{"compound": "IrNi₃Ge₂Si₂", "space_group": "Pm", "system": "biaxial ε∥ = +1%, (001) plane", "method": "PBE", "volume [Å³ per atom]": 13.7}
{"compound": "Ti₂NbMoC₄", "space_group": "R3m", "method": "PET-OMat-S (machine-learned potential)", "volume [Å³ per atom]": 10.6}
{"compound": "KLaMoO₄", "space_group": "P4/nmm", "method": "MACE-MPA-0 (machine-learned potential)", "volume [Å³ per atom]": 15.8}
{"compound": "β-lithium aluminide", "space_group": "Fd3̄m", "method": "PBE", "volume [Å³ per atom]": 16.0}